Simulation summary

| Formula | Symmetry | System | Method | Remark | Result |
|---|---|---|---|---|---|
| free-standing rutile (P42/mnm) GeO2(110) slab with 6 cation layers | - | 2×1 cell, bare, doped with 2 N for O and 1 O vacancy per 36 Å² cell, dopants in the outermost cation layer | LDA on r²SCAN+rVV10 geometries | the same calculation in r2SCAN+rVV10 missed its lab check | dopant segregation energy with respect to the film centre (negative if favourable) -0.895 eV per N |
| short-circuited Mo(110)/HfO2(001)/Mo(110) capacitor with a polar Pca2_1 film | - | 8 cation planes thick, bcc Mo strained to fit the film, abrupt single-domain model, polarization counted from cubic fluorite, with 1 O removed for each outermost cation at its top interface, polarized toward the top interface, planes counted from the interface that the polarization points away from | r²SCAN+rVV10 | not checked against measurements | cation ⟨q_Bader⟩ in cation layer 7 2.63 e; cation ⟨q_Bader⟩ in cation layer 8 1.83 e |
| reaction AlH(CH3)2* → Al(CH3)2* + H* on Al-terminated RuAl(100) precovered with 6.5 CH3 per nm² | - | 1.07 nm² cell | harmonic transition-state theory on optB88-vdW//rev-vdW-DF2 | the same calculation in rev-vdW-DF2 missed its lab check on clean surfaces' barriers; the layer rearranges into a higher form than its reference, and a lower one may exist; an adsorbed state may be short-lived; the barrier may be too high, as the path starts above the reactants' lowest state | log10 of the backward rate constant in site⁻¹ s⁻¹ at 300 °C and unit coverages 4.9 |
| the aqueous cleavage of the Hf-O bond of Hf(OH)3-OHf(OH)3 (a cluster model of HfO2) by H2O2 (keeping its O-O bond) | - | 3 further explicit waters, etchant at 1 mol/L, a path on which the metal first binds the new group | LC-ωPBE-D3(BJ)/SMD//B3LYP-D4 | this method missed its lab check; includes the metal's uptake of water; the metal may hold too few waters; forms with a further bridge, which can be much lower, were left out | complexation free energy at 25 °C (reactant complex minus separated reactants) -84.3 kJ/mol; G_rel of the 1st TS (forming Hf–O bond, 25 °C, zero at separated reactants) -71.1 kJ/mol; Gibbs free energy of the first intermediate (bond intact, new non-water ligand on the metal) relative to the separated reactants at 25 °C -98.1 kJ/mol; Gibbs free energy of the second intermediate (bond intact, new non-water ligand on the metal) relative to the separated reactants at 25 °C -114.4 kJ/mol; G_rel of intermediate 3 (bond intact, new non-H2O ligand on metal, zero at separated reactants, 25 °C) -112.4 kJ/mol; G_rel of the 4th TS (Hf–O bond-breaking step, 25 °C, separated reactants as reference) -57.0 kJ/mol |
| Si3N4 on the polar faces of Al0.25Ga0.75N | - | N atom (bonded to 2 H at 1.03 to 1.04 Å, 1 Si at 1.79 Å and 1 Ga at 1.99 Å; bonded to the added H; 1.2 Å into the amorphous Si3N4 from the interface at the metal face (0001) of Al0.25Ga0.75N) at interstitial H (charge +1; 1.8 Å into the amorphous Si3N4 from the interface at the metal face (0001) of Al0.25Ga0.75N) in a stack | PBEsol ΔSCF on HSE06 geometries | atoms' shifts narrowly missed their lab check; one small model of the interface; includes a wider rearrangement of the stack; a bond of the stack has broken | final-state contribution to the N 1s core-level shift relative to the same atom without the defect 0.54 eV |
| a-In-Ga-O (cation ratio In:Ga = 1:1) | - | Ga atom (bonded to 4 O; to 5 O without the defect; 2.28 Å from the defect) at an O vacancy holding two H (charge +2; as one H on metal and a hydroxyl; the missing O was bonded to 2 In and 2 Ga; nearest metals Ga at 2.0 Å, In at 2.3 Å, Ga at 2.3 Å, In at 3.0 Å and In at 3.3 Å) | DFT-r2SCAN | not checked against measurements; a learned potential made the glass; without the cell's charged background, about 0.2 eV higher per unit of positive charge; with the core hole its sign may differ | initial-state ΔBE(Ga 1s) vs. the Ga mean in the defect-free film 0.36 eV; initial-state ΔBE(Ga 1s) vs. the same atom without the defect 0.27 eV |
| amorphous MgAl2O4 network | - | one Ne atom | r²SCAN+rVV10 | not checked against measurements; a learned potential made the glass | overall permeation barrier along the optimal minimum-energy path (MEP) through the glass, referenced to the isolated gas species (5-cell median) 2.38 eV; permeation barrier height ΔE‡ + ΔZPE (highest point of the easiest path through the glass minus the free gas, median of 5 cells) 2.43 eV; overall diffusion barrier along the optimal minimum-energy path (MEP) through the glass, referenced to the lowest-energy site (5-cell median) 2.16 eV; median ZPE-corrected diffusion barrier over 5 cells, from the most stable site to the highest point of the easiest path through the amorphous network 2.16 eV |
| hafnon (HfSiO4) | - | Au_Hf center | r²SCAN with HSE06 band edges | a charge may not be stable; the carriers may be the host's own | most positive stable charge state 3 e |
| Si₂Ge-back-bonded Ge dangling bond near the interface of SiO2 with strain-free Si0.25Ge0.75(001) | - | 0.9 Å into the Si0.25Ge0.75 from interface 1, total charge 0, reaction: Ge-H + H2O → Ge-OH + H2 | RPBE | one path at one site in one model; an end point may not be fully relaxed; the reactants have a lower arrangement; not checked against measurements | forward reaction barrier 1.58 eV |
| monoclinic ZrO2 | - | Sn_Zr center, net spin 0 μB at charge 0 and 1 μB at charge -1 | HISS | one charge is never the lowest (negative U); the host also self-traps holes; such values missed their lab check | Eem^vert (h⁺ capture, initial q = -1) 3.90 eV |
| bare Mo(110) surface | - | band of the antisymmetric N-C stretch of CH3 bonded to N (mixed with the rock of CH3 bonded to N; one mode per cell) at the reacting site after the step SiMe3(NMe2) → SiMe3* + NMe2*, 1.1 nm² cell | rev-vdW-DF2 | such values missed their lab check in r2SCAN+rVV10; the product may have lower forms | harm. freq. 1080 cm⁻¹ |
| Ni(acac)2/purge/O2/purge/CH3OH/purge recipe for thermal ALD of Ni on Ni(111) | - | doses: 10 Pa for 2 s then 100 Pa for 10 s then 100 Pa for 10 s, with 5 s purges, acac: acetylacetonate | a mean-field microkinetic model on rev-vdW-DF2 (worse than guessing on published processes) | this model missed its lab check; may miss an oxide, with no Hubbard U; the model has no sink for the precursor's carbon, so any that stays limits growth; saturation is unsure, as dense layers rebuild the surface; self-limited growth | net number of Ni atoms deposited per unit area per cycle at 300 °C 1.6 atoms/nm²; net number of Ni atoms deposited per unit area per cycle at 400 °C 1.0 atoms/nm² |
| wurtzite AlN | P63mc | O on N's site next to Sc on Al's site, charge 0, spin 1/2, about C1 symmetry, nucleus: N with 4 Al at 1.87 to 1.90 Å, 3.6 Å from the atom with the most spin | PBEsol on HSE06 geometries | - | isotropic ¹⁴N hfcc 30.1 MHz; nitrogen-14 anisotropic hyperfine parameter (A∥ − a)/2 1.42 MHz; CQ(¹⁴N) -0.24 MHz; spin density integrated over the atom's Voronoi cell 0.049 electrons |
| monoclinic HfO2 | - | C_O–In_Hf, charge 0, spin 1/2, on the O site with 3 Hf at a mean 2.08 Å, about C1 symmetry, nucleus: O with 4 Hf at 2.12 to 2.26 Å, 2.64 Å from the atom with the most spin | r²SCAN on HSE06 geometries | - | ¹⁷O CQ -0.81 MHz; spin density integrated over the atom's Voronoi cell 0.023 electrons |
| 4H-SiC | P63mc | Rh_Si center, 4H polytype, charge 0, spin 1/2, on the hexagonal site of Si, about Cs symmetry, nucleus: Si with 4 C at 1.87 to 1.89 Å, 3.12 Å from the atom with the most spin, mean of 2 alike | DFT-HSE06 | the isotropic part lacks core polarization | ²⁹Si principal hyperfine coupling constant (smallest in magnitude) -19.0 MHz; ²⁹Si principal hyperfine coupling constant (intermediate in magnitude) -19.6 MHz; ²⁹Si HF tensor principal value Aii (largest in magnitude) -23.8 MHz |
| NiAl | Pm-3m | adsorbed O* on the (110) facet, unreconstructed, with the step along [1-11], on the vicinal (5 4 -1) surface with terraces 10.5 Å wide, one O per 9.9 Å of step, with O at the step, bonded to 1 Al of the terrace, 1 Al of the step's foot and 1 Ni of the terrace | DFT-PBEsol | - | height h above the ideal (unrelaxed) step edge -0.90 Å; in-plane offset Δx from the unrelaxed step edge in the step-down direction 2.88 Å; closest O-Al contact 1.79 Å |
| CHCHCCHC adsorbed on Co/Si-terminated CoSi2(110) | - | - | rev-vdW-DF2 | - | total net Bader charge summed over the adsorbate atoms -2.48 e; work-function difference between the surface with and without the adsorbate, one adsorbate per 1.21 nm² -0.33 eV; highest adsorbate normal-mode frequency (harmonic approximation) 3046 cm⁻¹ |
| gaseous ZnEt2(PMe3) | - | name: diethyl(trimethylphosphine)zinc | G0W0@ωB97X-D3(BJ)//ωB97X-D3(BJ) | not checked against measurements | BE of occupied level 8 (levels counted from the highest, degeneracies grouped) 13.7 eV; BE of occupied level 9 (levels counted from the highest, degeneracies grouped) 14.1 eV; BE of occupied level 10 (levels counted from the highest, degeneracies grouped) 14.2 eV; BE of occupied level 11 (levels counted from the highest, degeneracies grouped) 14.6 eV; BE of occupied level 12 (levels counted from the highest, degeneracies grouped) 14.6 eV; BE of occupied level 13 (levels counted from the highest, degeneracies grouped) 15.2 eV |
| alpha-Al2O3 | R-3c | La_Al–Va_O, net spin 1 μB at charge +3 and 0 μB at charge +2 | HISS + one-dimensional multiphonon theory with HSE06 coupling | the repulsion is overstated; such values missed their lab check badly, and real capture can be far faster | direct non-radiative multiphonon capture cross-section for holes at 300 K, defect initially in charge state +2 2.4e-22 cm² |
| fivefold-coordinated site on GaF3(01-12) | - | ligand transfer F* + BCl3 → Cl* + BFCl2, which hands Cl to a top Ga atom (originally bonded to 5 F), 2.01 nm² cell | r²SCAN+rVV10 | not checked against measurements | relative energy of the most stable bound configuration found, referenced to the separated reactants -2.08 eV |
| low-density amorphous InGaZnO4 (mass density 5.24 g/cm³) containing an H_i defect | - | - | r²SCAN + transition-state theory | a learned potential made the glass; the activation energy is too high, to judge by measurements | standard deviation across samples of the Arrhenius activation energy of defect diffusion, charge state +1, 100 to 400 °C 0.20 eV |
| the third transition state in the aqueous cleavage of the Ga-As bond of Ga(OH)2(H2O)-AsH2 (a cluster model of GaAs) by HF | - | 1 further explicit water, etchant at 1 mol/L, a path on which the metal first binds the new group; at this point: Ga-As breaks | ωB97M-V/SMD//B3LYP-D4 | - | Wiberg bond order (WBO) of the gallium–arsenic bond to the leaving group 0.08; intrinsic atomic orbital (IAO) charge on the Ga center 1.40 e; leaving-arsenic IAO charge 0.13 e |
| pristine (001) facet of C54-type TiSi2 | - | Zn atom (bonded to 2 C, and to 2 Si and 2 Ti of the surface) of intact adsorbed ZnMe2, coverage 0.64 per nm² | r²SCAN ΔSCF on r²SCAN+rVV10 geometries | its lab check passed, but had no case like this; the thin slab distorts; the surface is metastable, as it has a lower form; its calibration, in a metal, may not carry over | Zn 2p3/2 core-level binding energy (CLBE, Fermi-level reference, aligned to one measured peak) 1021.55 eV |
| adsorbed AlH(CH3)2 on θ-CuAl2(101) with mixed Al/Cu termination | - | - | detailed balance with unit sticking on RPBE//rev-vdW-DF2 | the same calculation in rev-vdW-DF2 missed its lab check on binding energies | log10(kd/s⁻¹) for desorption at 200 °C 9.6; log10(kd/s⁻¹) for desorption at 300 °C 10.8; log10(kd/s⁻¹) for desorption at 400 °C 11.7 |
| amorphous In-Ga-Zn oxide (In:Ga:Zn = 2:1:1) | - | In atom (bonded to 5 O; 3.07 Å from the defect) at interstitial H (charge +1; as a hydroxyl; nearest metals Ga at 2.4 Å, Ga at 2.6 Å, Ga at 2.8 Å, In at 3.1 Å and Zn at 3.1 Å) | DFT-r2SCAN | such values missed their lab check, which had only other elements; a learned potential made the glass; the sign means little, as η is near 1 | quadrupole coupling constant C_Q of ¹¹⁵In -141 MHz; quadrupolar asymmetry 0.91 |
| Ru | P63/mmc | freestanding 2.99-nm-thick (0001)-oriented thin film, 14 atomic layers, with 7.9 F atoms/nm² adsorbed in an ordered layer on the top face | RPBE on rescaled r²SCAN geometries | not checked against measurements | adsorption energy per F atom relative to ½ F2 (negative = bound, no ZPE) -2.69 eV |
| pristine W(110) | - | Si atom (bonded to 2 H, and to 3 W of the surface) of intact adsorbed Si2H6, coverage 0.88 per nm² | r²SCAN on r²SCAN+rVV10 geometries | partly dissociated, with a bond stretched by over 18%; at best metastable, as a reacted form is lower | Si Bader charge (ground state) 1.23 e; q_Bader(Si) with the core hole (hole charge included) 0.22 e; Bader electrons gained by the adsorbate upon core-hole creation (overestimates the charge transfer) 1.37 |
| diamond (110) (H-terminated apart from the reacting site) | - | reaction B(CH3)3(g) → B(CH3)2* + CH3* (dissociative adsorption) at two bonded surface atoms (bare C and bare C), 1.07 nm² cell | ωB97M-V//r²SCAN+rVV10 | r2SCAN+rVV10 missed its lab check on barriers; a higher saddle may lie on the way | activation energy with respect to the adsorbed reactant 1.14 eV; transition-state energy relative to the separated reactants 0.61 eV; reverse barrier height Eb,rev 1.79 eV; energetic span of the reaction path (largest rise from any state to a later one) 1.14 eV |
| pristine Ag(111) | - | adsorbed product of the step MoO2Cl2 → MoO2Cl* + Cl*, coverage 0.87 per nm² | r²SCAN on r²SCAN+rVV10 geometries | the product may have lower forms | work function Φ of the adsorbate/substrate system 5.15 eV |
| the aqueous cleavage of the Hf-O bond of Hf(OH)F2-OHf(OH)3 (a cluster model of HfO2) by acid hydrolysis with H3O⁺ | - | 3 further explicit waters, etchant at 1 mol/L, hydrolysis | r²SCAN-D4/SMD//B3LYP-D4 | this method missed its lab check; includes the metal's uptake of water; the metal may hold too few waters; forms with a further bridge, which can be much lower, were left out | complexation free energy at 25 °C (reactant complex minus separated reactants) -134.4 kJ/mol; Gibbs free energy of activation for Hf–O bond cleavage at 25 °C relative to the separated reactants -70.0 kJ/mol; ΔG(separated reactants → product complex) at 25 °C -99.0 kJ/mol |
| pristine Pt(111) | - | Al atom (in AlCl2; bonded to 2 Cl, and to 2 Pt of the surface) of the adsorbed product of the step AlCl3 → AlCl2* + Cl*, coverage 0.94 per nm² | r²SCAN ΔSCF on r²SCAN+rVV10 geometries | not checked against measurements; the program warned about the relaxation's electronic state; the product may have lower forms | EB(Al 2p3/2) + Φ(adsorbate-free surface) − EB(Al 2p3/2 of Al bonded to 3 Cl in gas-phase AlCl3) -3.71 eV; initial-state Al 2p3/2 binding energy shift (vs. Al bound to 3 Cl in gaseous AlCl3, work function of the adsorbate-free surface added) -0.73 eV; final-state (FS) term of the Al 2p3/2 CLS (ref. Al bound to 3 Cl in AlCl3 gas, adsorbate-free surface WF added) -2.98 eV |
| aqueous Si(OSiH3)3-OH + NH2O⁻ reaction (Si–O cleavage, SiO2 cluster model) | - | 3 further explicit waters, etchant at 1 mol/L, associative path | PBE0-D3(BJ)/SMD//B3LYP-D4 | this method missed its lab check | ΔG‡(25 °C, largest rise from reactants or any earlier minimum) 98.7 kJ/mol; log10 of the per-bond transition state theory rate in s⁻¹ at 25 °C in 1 M etchant -4.5 |